According to LAK ΔSCF on r²SCAN geometries, an O atom (neighbours Zn at 1.93 Å (which has 4 O), Zn at 1.95 Å (3 O), In at 2.06 Å (4 O); 3.0 Å from the defect) at an O vacancy holding one H (charge -1; as H on metal; the missing O was bonded to 1 In, 1 Ga and 1 Zn; nearest metals Ga at 1.8 Å, Zn at 2.1 Å, In at 2.7 Å, In at 3.0 Å and Zn at 3.0 Å) in amorphous multicomponent oxide with In, Ga and Zn cations in a mole ratio of 5:1:6 (remark: not checked against measurements; a learned potential made the glass; it may ionize in a larger cell; metals trap two of the electrons, and in HSE06 such forms are almost never as stable as charge +1; includes a lasting rearrangement of the glass; without the cell's charged background, about 0.2 eV higher per unit of positive charge) has an EB(O 1s) − ⟨EB(O 1s, defect-free film)⟩ of 0.16 eV.
At the r²SCAN+rVV10 level, one CO molecule in borophosphosilicate glass with three B and two P to 14 Si (modelled as Si28B6P4O75) (at one cell's lowest site, centred 3.15 Å from the nearest atom of the undisturbed glass, closest contact C to B 2.90 Å, at rest) (remark: the glass is a bond-switching model) shows a highest harmonic eigenfrequency of the guest with the glass immobilised of 2190 cm⁻¹, a 2nd highest guest harmonic frequency in the frozen-host approximation of 180 cm⁻¹, a 3rd highest harmonic vibrational wavenumber of the guest in the rigid glass of 110 cm⁻¹, a 4th largest harmonic wavenumber of the guest species with the host immobilized of 100 cm⁻¹, a 5th largest harmonic wavenumber of the guest species with the host immobilized of 50 cm⁻¹ and a 6th largest harmonic wavenumber of the guest species with the host immobilized of 30 cm⁻¹.
According to RPBE, Ti-vacancy-assisted migration of Ti-site Ag in rock salt TiN (path: the lowest for long-range travel) (remark: a rival form or path lies close; not checked against measurements) has a lowest principal value of the migration dipole tensor, P_saddle − ⟨P_ground⟩ with the ground state averaged over its orientations (positive when it dilates the lattice) of 1.3 eV, an intermediate principal value of the saddle-point elastic dipole tensor relative to the orientation-averaged ground state (positive = expansive) of 9.0 eV and a maximum eigenvalue of the elastic dipole difference P_saddle − ⟨Pgs⟩, with ⟨ ⟩ the average over orientations (positive = expansive) of 19.4 eV.
At the r²SCAN+rVV10 level, free-standing monolayer 1H-MoS₂ with one Nb_Mo substitutional defect and one adsorbed Ta atom (where it lands) (remark: this method missed its lab check) shows a magnitude of z relative to the sheet midplane of 3.11 Å.
According to PBE0-D3(BJ), gaseous SnCp2 has a molecular dipole moment of 0.32 D, an ε_HOMO of -6.20 eV, a theoretical HOMO–LUMO gap of 5.34 eV, a zero-point vibrational energy (ZPVE) of 435.4 kJ/mol, a standard absolute molar entropy, 298 K of 418 J/(mol K) and a harmonic vibrational frequency of the most intense IR band of 797 cm⁻¹.
At the ωB97X-D3(BJ) level, gaseous SiH3 (name: silyl radical) shows a Si partial atomic charge (Hirshfeld) of 0.20 e, a per-atom H Hirshfeld charge of -0.07 e, a Hirshfeld spin density on Si of 0.86 and a Hirshfeld spin population per H atom of 0.04.
According to TASK on r²SCAN geometries, P6_3mc GaN with a substitutional Zn_Ga concentration of 6.1×10²⁰ cm⁻³ (1.39% of Ga sites) (periodic array of neutral dopants, at the undoped r2SCAN lattice, no spin-orbit coupling) (remark: not checked against measurements) has an energy of the VBM above the Fermi level for the undoped host at the same hole concentration, assuming rigid bands of 0.106 eV and a Fermi-level DOS of the undoped crystal in the rigid-band approximation (RBA) at the same hole density p of 9.2e+21 per eV per cm³.
At the RPBE + defect scattering theory level, off-center substitutional H at the Si site in CoSi (space group P2₁3, no. 198) (remark: not checked against measurements; only the initial slope, as a whole at.% may add far less; may not be converged with the cell's size; it's magnetic in only some functionals) shows a residual resistivity per atomic percent in the dilute limit of 1010 μΩ cm per at.%.
According to LAK on r²SCAN geometries, an O atom (bonded to 1 In, 1 Ga and 1 Zn; 2.70 Å from the defect) at an O vacancy holding one H (charge +1; as H on metal; the missing O was bonded to 1 In, 1 Ga and 1 Zn; nearest metals In at 2.0 Å, Zn at 2.0 Å, Ga at 3.4 Å, In at 3.6 Å and Zn at 4.1 Å) in a-InGaZnO₄ (low density, 4.75 g/cc) (remark: such values missed their lab check; a learned potential made the glass) has a ¹⁷O C_Q of 4.62 MHz.
According to r²SCAN+rVV10 on rev-vdW-DF2 geometries, an ordered monolayer of the amine C8H19N (R-NH2 → RNH2*, R = octyl) on bare Co(0001) (4.76 molecules per nm², 1 per cell) (remark: not checked against measurements) has a monolayer formation energy per molecule from the uncoated substrate and the vapor (negative values favorable) of -1.39 eV and a work function of the unfunctionalized surface of 5.11 eV.
At the one-shot HSE06 on r²SCAN+rVV10 orbitals and geometries level, an isolated slab with 2 metal-atom layers built from bulk P21/c HfO₂ in the (001) orientation (bare) (remark: not checked against measurements; it may have no barrier to the lower form; only metastable; the k-mesh can miss a band edge) shows an electron affinity from the bulk band edge for the surface with the higher vacuum level of 2.41 eV and an electron affinity from the bulk CBM at the surface with the lower vacuum level of 2.40 eV.
According to RPBE//rev-vdW-DF2, Ni(tmeda)(C2H5)Cl adsorbed on Al/Ni-terminated NiAl(110) (tmeda: tetramethylethylenediamine) (remark: the same calculation in rev-vdW-DF2 missed its lab check) has a formation energy with Ni(s), CH₄(g), NH₃(g), HCl(g) and H₂(g) as reference species of 9.31 eV.
According to RPBE-D3//r²SCAN+rVV10, BF3 adsorbed on dried amorphous SiO2, with strained, exposed Si and 1.4 free OH per nm² (coverage 0.69 per nm², reacted: split into BF2 (on O) and F (on Si), 1 B-F bond opened) (remark: the same calculation in r2SCAN+rVV10 missed its lab check; one small patch, and a learned potential made the glass; the surface is metastable, as it has a lower form; other products may be lower) has an adsorption energy of the reacted state relative to the gas-phase molecule (negative if exothermic) of -2.88 eV.
According to LC-ωPBE-D3(BJ)/SMD//B3LYP-D4, the wet-etch step in which aqueous HF₂⁻ breaks the Ge-Sn bond of the GeSn cluster model GeH₂(OH)-SnH₃ (3 further explicit waters, etchant at 1 mol/L, direct path with no adduct) (remark: this method missed its lab check) has a Gibbs free energy of the reactant complex relative to the separated reactants at 25 °C of 28.2 kJ/mol, a Gibbs energy of the first intermediate relative to the separated reactants (with the bond broken and a new group on the center, 25 °C) of 108.6 kJ/mol, a ΔG(TS2, Ge–F formation + H transfer) vs. separated reactants at 25 °C of 113.7 kJ/mol, a relative Gibbs energy ΔG of INT2 (bond cleaved, incoming group bound to the central atom, 25 °C, separated reactants as zero) of 111.4 kJ/mol, a free energy of the H-transfer transition state TS3 relative to the isolated reactants at 25 °C of 120.5 kJ/mol and a G(product complex) − G(separated reactants) at 25 °C of 19.2 kJ/mol.
According to r²SCAN+rVV10, a Pca2_1 Hf₀.₅Zr₀.₅O₂ (001) slab in vacuum (6 cation layers) (polar axis c, Hf and Zr in alternate planes, with 1 HCl taken up on each face per 26 Å² cell, faces named by its polarization as cut) (remark: not checked against measurements; the film left that phase as it relaxed, and what it became depends on the search; sensitive to the arrangement of H) has a vacuum-level shift on going from the negatively to the positively polarised face of 0.00 eV.
According to HSE06, H_i close to the Si(001)–Al₂O₃ boundary (7.9 Å into the Si from interface 2, the lower (001) face of Si against Al2O3, bonded to 2 Si at charge +1, bonded to 1 Si at charge -1) (remark: one site in one model; a metastable level; this method missed its lab check; includes rebonding) has an ε_vert(-1→0) − EV(Si) of 0.33 eV, a Franck-Condon shift in the final state of the -1 → 0 charge transition of 0.39 eV and a 1D configuration coordinate offset ΔQ, charge states 0/-1 of 7.3 amu^½ Å.